- bilayer MgBr$_{2}$ in antiparallel alignment as it slides from the AbC AcB to the AbC BaC configuration, registry given bottom first, anions in caps: optB86b-vdW (remark: the same calculation in r2SCAN+rVV10 missed its lab check; sensitive to the choice of valence shells) shear domain wall width (Frenkel-Kontorova model) 3.49 nm
- bilayer of MoSSe (Se-Mo-S from the bottom) on MoSSe (S-Mo-Se from the bottom) sliding from AbA BcB to AbA CaC stacking, biaxial strain of -4%, stacking sequence read from the bottom up, capital letters denote anions: rev-vdW-DF2 (remark: the same calculation in r2SCAN+rVV10 missed its lab check; sensitive to the choice of valence shells) shear domain wall width (Frenkel-Kontorova model) 4.79 nm
- sliding vdW homobilayer of GaS (0° twist, initial stacking AbbA BccB, final stacking AbbA CaaC), biaxial strain of -4%, stacking sequence read from the bottom up, capital letters denote anions: rev-vdW-DF2 (remark: the same calculation in r2SCAN+rVV10 missed its lab check) shear domain wall width (Frenkel-Kontorova model) 4.86 nm
- bilayer of WSSe (Se-W-S from the bottom) on WSSe (S-W-Se from the bottom) sliding from AbA BcB to AbA CaC stacking, biaxial strain of +2%, stacking sequence read from the bottom up, capital letters denote anions: r²SCAN+rVV10 (remark: this method missed its lab check) shear domain wall width (Frenkel-Kontorova model) 4.36 nm